Compound  Space group  Theory  Remark  Net magnetic moment [μB/atom]
Sr<sub>53</sub>Sn<sub>27</sub>  F-43m, no. 216  r²SCAN  the magnetic order is undecided  0.02
SrSmCuS<sub>3</sub>  Pnma, no. 62  r²SCAN  4f moments left out  0.00
Ag7MgAl7RuF32  P1  r²SCAN  the magnetic order is undecided  0.08
Zr<sub>3</sub>Fe<sub>3</sub>SiP<sub>2</sub>  P-62m, no. 189  r²SCAN  -  0.00
ScGa<sub>15</sub>O<sub>24</sub>  R3, no. 146  HSE06  -  0.00
Tl<sub>2</sub>MoO<sub>6</sub>  P321, no. 150  r²SCAN  -  0.00
Ho<sub>5</sub>Tm<sub>3</sub>Ir<sub>2</sub>Ga<sub>2</sub>  F-43m, no. 216  r²SCAN  4f moments left out  0.00
Zr3C2Sb2  R-3m  r²SCAN  -  0.00
Pd<sub>30</sub>Rh<sub>6</sub>Te<sub>23</sub>  P1, no. 1  r²SCAN  -  0.00
calcium tetrafluoroborate  I4<sub>1</sub>/acd, no. 142  r²SCAN  -  0.00
LiMgHf2B6  P21/m  r²SCAN  -  0.00
Rb2Ba3GaTa3O13  Cmcm  r2SCAN+rVV10  -  0.00
Ba<sub>20</sub>OTe<sub>19</sub>  Cc, no. 9  r2SCAN+rVV10  -  0.00
CsZr<sub>8</sub>Se<sub>9</sub>  P-6m2, no. 187  r²SCAN  -  0.00
Sr2LaCuNi2Te2O12  P21  r2SCAN+U  -  0.00
CoMnV<sub>5</sub>N<sub>7</sub>  P3m1, no. 156  r²SCAN  -  0.02
Ta<sub>41</sub>Si<sub>23</sub>  P422, no. 89  r²SCAN  -  0.00
KMgAlH<sub>6</sub>  P-31c, no. 163  r2SCANh  -  0.00
Ba<sub>6</sub>CaI<sub>2</sub>F<sub>12</sub>  P-6, no. 174  r²SCAN  -  0.00
Ag<sub>7</sub>InP<sub>8</sub>N<sub>16</sub>  P-4, no. 81  r2SCANh  -  0.00
LiPt3AlSi5  Imm2  r²SCAN  -  0.00
TiNbInB<sub>3</sub>  P-3m1, no. 164  r²SCAN  -  0.00
iron diselenide  Pa-3, no. 205  r2SCAN+rVV10  -  0.00
MgZr<sub>2</sub>TiN<sub>4</sub>  P4<sub>2</sub>/mmc, no. 131  r²SCAN  -  0.00